Q: What does r2SCAN meta-GGA give for a (110)-oriented TiScGe4 surface [Amm2]?
A: The surface energy is 1.21 J/m2.

Q: What does r2SCAN meta-GGA give for a (110)-oriented MoLaO4 surface [P21/c] (remark: perhaps lowered by a distortion)?
A: The surface energy is 0.73 J/m2.

Q: What does r2SCAN+rVV10 give for a (100)-oriented Hg4MgSe5 surface [I-4]?
A: The surface energy is 0.29 J/m2.

Task: estimate the r2SCAN meta-GGA result for a (110)-oriented Ru2GeP surface [P21/c].
Answer: surface energy 1.83 J/m2

Q: What does r2SCAN meta-GGA give for the (11-20) surface of GdFe4B [P6/mmm]?
A: The surface energy is 2.18 J/m2.

Q: What does r2SCAN+rVV10 give for a (310)-oriented CdMg2Se3 surface [Cmc21]?
A: The surface energy is 0.53 J/m2.

Q: What does r2SCAN+rVV10 give for the (110) surface of Ag2MgSiS4 [Pc]?
A: The surface energy is 0.51 J/m2.

Q: What does r2SCAN meta-GGA give for a (10-10)-oriented Sc4GeN3 surface [P63/mmc]?
A: The surface energy is 1.44 J/m2.

Q: What does r2SCAN+rVV10 give for the (2-1-13) surface of Ag6MnCl12 [R-3]?
A: The surface energy is 0.33 J/m2.

Q: What does r2SCAN meta-GGA give for a (103)-oriented GaNi4Y2Si3 surface [P-4m2] (treated as non-magnetic)?
A: The surface energy is 1.70 J/m2.

Task: estimate the DFT (PBEsol) result for a (11-23)-oriented Al3NiZr2 surface [R-3m] (treated as non-magnetic).
Answer: surface energy 1.96 J/m2

Q: What does r2SCAN+rVV10 give for the (001) surface of ZnSnSb2 [I-42d]?
A: The surface energy is 0.74 J/m2.

Task: estimate the r2SCAN meta-GGA result for a (010)-oriented Sc8As4Se3 surface [C2/m].
Answer: surface energy 0.67 J/m2

Q: What does r2SCAN meta-GGA give for a (331)-oriented RaF2 surface [Fm-3m]?
A: The surface energy is 0.41 J/m2.

Task: estimate the r2SCAN+rVV10 result for a (10-11)-oriented Ga2CaP2 surface [P63/mmc] (remark: may be polar).
Answer: surface energy 1.10 J/m2

Q: What does r2SCAN meta-GGA give for a (11-1)-oriented V5S8 surface [C2/m]?
A: The surface energy is 0.45 J/m2.

Task: estimate the r2SCAN meta-GGA result for a (211)-oriented Ga5Ni surface [I4/mcm] (treated as non-magnetic).
Answer: surface energy 0.83 J/m2

Q: What does r2SCAN meta-GGA give for the (331) surface of MnAuSn [F-43m]?
A: The surface energy is 1.01 J/m2.

Q: What does r2SCAN meta-GGA give for a (11-2)-oriented HfRhSr2O6 surface [P21/c]?
A: The surface energy is 1.47 J/m2.

Q: What does r2SCAN+rVV10 give for the (11-1) surface of Cu2C6N5H4Br [Cc] (remark: perhaps lowered by a distortion)?
A: The surface energy is 0.33 J/m2.

Task: estimate the r2SCAN meta-GGA result for a (111)-oriented B20 MnSi surface.
Answer: surface energy 2.07 J/m2

Task: estimate the r2SCAN meta-GGA result for a (211)-oriented ZnCo4 surface [I4/m].
Answer: surface energy 2.24 J/m2

Task: estimate the r2SCAN+rVV10 result for a (01-15)-oriented Bi8Se3 surface [R-3m].
Answer: surface energy 0.49 J/m2

Q: What does r2SCAN meta-GGA give for a (013)-oriented InScS3 surface [Fddd]?
A: The surface energy is 0.41 J/m2.

Q: What does r2SCAN meta-GGA give for the (20-21) surface of YPd2Al3 [P6/mmm]?
A: The surface energy is 1.61 J/m2.

Task: estimate the r2SCAN meta-GGA result for a (103)-oriented AgNa4F5 surface [Immm].
Answer: surface energy 0.45 J/m2

Q: What does r2SCAN meta-GGA give for a (001)-oriented Hf5O2N5 surface [C2/m]?
A: The surface energy is 1.62 J/m2.

Task: estimate the r2SCAN meta-GGA result for a (11-1)-oriented InGeO3 surface [C2/m].
Answer: surface energy 1.22 J/m2

Task: estimate the r2SCAN meta-GGA result for a (211)-oriented chalcopyrite SnCdP2 surface [I-42d].
Answer: surface energy 0.73 J/m2

Task: estimate the r2SCAN meta-GGA result for the (01-11) surface of TiTaN [P3m1].
Answer: surface energy 2.24 J/m2

Task: estimate the r2SCAN meta-GGA result for a (11-22)-oriented Pt2LaB surface [P6222].
Answer: surface energy 1.40 J/m2

Task: estimate the r2SCAN meta-GGA result for the (110) surface of antiperovskite Y3TlC [Pm-3m].
Answer: surface energy 1.34 J/m2